[RPBE] isolated Ir adatom on strained Cu(111) (in-plane ε_xx = ε_yy = −1.5%) (remark: not checked against measurements): E_a for hopping along the fast-diffusion direction = 0.089 eV